{"compound": "AlEt3 adsorbed on bare monoclinic HfO2(001)", "system": "coverage 0.95 per nm², reacted: split into AlC4H10 (on Hf and O) and C2H5 (on Hf), 1 Al-C bond opened", "method": "ωB97M-V//r2SCAN+rVV10", "remark": "not checked against measurements; counts from the monomer, though the vapour can be largely dimers; the surface is metastable, as it has a lower form; other products may be lower", "E_ads for reactive adsorption from the gas phase (negative if exothermic) [eV]": -3.87}